WVSTe3 (P3m1) by rVV10 → density 7.408 g/cm³, mean distance to the nearest neighbour 2.646 Å, lattice constant a 3.507 Å, lattice constant c 13.67 Å, mean distance from the V site to its 6 nearest neighbours 2.708 Å
SrHfO3 (Imma) by PBE → density 7.504 g/cm³, mean distance to the nearest neighbour 2.177 Å, lattice constant a 5.824 Å, lattice constant b 8.183 Å, lattice constant c 5.834 Å, mean distance from the Hf site to its 6 nearest neighbours 2.088 Å; vs observed: SrHfO3 (perovskite): density 7.74 g/cm³ (from unit-cell volume)
cubic Laves phase LuAl2 by PBEsol → density 6.733 g/cm³, mean distance to the nearest neighbour 2.869 Å, lattice constant a 7.673 Å, mean distance from the Lu site to its 16 nearest neighbours 3.216 Å; vs observed: density 6.552 g/cm³ (X-ray density), a = 7.742 Å (Cu2Mg type)
fcc Ni by PBE → density 8.969 g/cm³, mean distance to the nearest neighbour 2.486 Å, lattice constant a 3.516 Å, mean distance from the Ni site to its 12 nearest neighbours 2.486 Å; vs observed: density 8.902 g/cm³ (cubic close-packed, 298 K), a = 3.524 Å (fcc)
AgBr (F-43m) by PBEsol → density 5.397 g/cm³, mean distance to the nearest neighbour 2.657 Å, lattice constant a 6.136 Å, mean distance from the Br site to its 4 nearest neighbours 2.657 Å; vs observed: AgBr (face centered cubic, Fm-3m): density 6.47 g/cm³
Cd2GaTaP4 (Pmm2) by PBEsol → density 5.420 g/cm³, mean distance to the nearest neighbour 2.394 Å, lattice constant a 3.942 Å, lattice constant b 8.010 Å, lattice constant c 5.815 Å, mean distance from the P site to its 4 nearest neighbours 2.465 Å
Mg3ZnSn2O8 (R-3m) by PBEsol → density 5.267 g/cm³, mean distance to the nearest neighbour 2.004 Å, lattice constant a 6.090 Å, lattice constant c 14.83 Å, mean distance from the Sn site to its 4 nearest neighbours 1.972 Å
CdZnO2 (P4/mmm) by rev-vdW-DF2 → density 7.096 g/cm³, mean distance to the nearest neighbour 2.122 Å, lattice constant a 3.976 Å, lattice constant c 3.105 Å, mean distance from the Zn site to its 4 nearest neighbours 1.988 Å